First-principles data

We ran PBEsol on r2SCAN geometries on Sb incorporated on the Al sublattice in OsAl in Pm-3m (chemical potentials bounded by the elemental phases or spontaneous vacancy formation, competing compounds not considered) (remark: not checked against measurements) and found that its Sb impurity formation energy in the Os-rich limit, referenced to bulk Sb is 0.96 eV and its Sb impurity formation energy in the Al-rich limit, referenced to bulk Sb is 1.67 eV.
We ran PBEsol on r2SCAN geometries on Ga on Pt's site in PtAl2 in Fm-3m (rich limits set by the pure elements or spontaneous vacancies, ignoring other compounds) (remark: not checked against measurements) and found that its Ga impurity formation energy in the Pt-rich limit, referenced to bulk Ga is 2.12 eV and its Ga impurity formation energy in the Al-rich limit, referenced to bulk Ga is -0.48 eV.
We ran r2SCAN on a Pd interstitial defect in HfC in Fm-3m (remark: not checked against measurements; it pushes an atom of C off its site) and found that its heat of solution of Pd from bulk palladium is 7.11 eV.
We ran r2SCAN on Zn incorporated on the Ni sublattice in Ni2Si in Pnma (lowest-energy inequivalent site, rich limits bounded by the elemental phases or spontaneous vacancy formation, competing compounds not considered) (remark: not checked against measurements) and found that its Zn impurity formation energy in the Ni-rich limit, referenced to bulk Zn is 1.20 eV and its Zn impurity formation energy in the Si-rich limit, referenced to bulk Zn is 0.41 eV.
We ran optB86b-vdW on r2SCAN geometries on Sb incorporated on the Al sublattice in CuAl2 in I4/mcm (remark: not checked against measurements) and found that its Sb impurity formation energy, referenced to bulk Sb and bulk Al is 0.73 eV.
We ran optB86b-vdW on r2SCAN geometries on vanadium incorporated on the Ti sublattice in TiAl3 in I4/mmm (remark: not checked against measurements) and found that its V impurity formation energy, referenced to bulk V and bulk Ti is 0.53 eV.
When Ru incorporated on the Nb sublattice in NbSi2 in P6222 is calculated with PBEsol on r2SCAN geometries (remark: not checked against measurements), the Ru impurity formation energy, referenced to bulk Ru and bulk Nb is 0.77 eV.
We ran r2SCAN on Rh incorporated on the N sublattice in MoN in Pnma (chemical potentials bounded by the elemental phases or spontaneous vacancy formation, competing compounds not considered) (remark: not checked against measurements; the perfect host can distort, which makes this less sure) and found that its Rh impurity formation energy in the Mo-rich limit, referenced to bulk Rh is 4.96 eV and its Rh impurity formation energy in the N-rich limit, referenced to bulk Rh is 5.98 eV.